* gaseous Ru(hfac)2, hfac: hexafluoroacetylacetonato: PBE0-D3(BJ) coordination bond length Ru-O, central atom to ligand 1.999 angstrom, IAO net atomic charge on the central ruthenium atom 1.05 e, net Bader charge on the Ru center 1.33 e
* gaseous Ru(acac)(CO)2, name: (acetylacetonato)dicarbonylruthenium: ωB97X-D3(BJ) Ru–O interatomic distance (central atom to ligand) 2.062 angstrom, Ru–C interatomic distance (central atom to ligand) 1.874 angstrom, angle subtended at Ru by two C atoms 91 deg, C-Ru-O bond angle (min.) 91 deg, widest angle at ruthenium between Ru–C and Ru–O bonds 179 deg, angle subtended at Ru by two O atoms 88 deg
* gaseous RuOCl, name: chlorooxoruthenium: ωB97X-D3(BJ) (remark: a ground state's spin is unsure) distance between the ruthenium and oxygen atoms 1.662 angstrom, distance between the ruthenium and chlorine atoms 2.226 angstrom, Cl–Ru–O angle 125 deg
* gaseous Ru(O)H2, name: dihydridooxoruthenium: ωB97X-D3(BJ) distance between the ruthenium and oxygen atoms 1.654 angstrom, Ru–H interatomic distance (central atom to ligand) 1.570 angstrom, angle subtended at Ru by two H atoms 84 deg, H–Ru–O angle 105 deg